At the r2SCAN meta-GGA level, ordered Si₀.₅Sn₀.₅ (Cm) shows a volume of 27.0 Å³/atom.

At the DFT (PBEsol) level, La₂Au₄GaSb (R3̄m) (+2.4% biaxial strain in the (10-10) plane) shows a strain normal to the (10-10) plane of -3.371 %.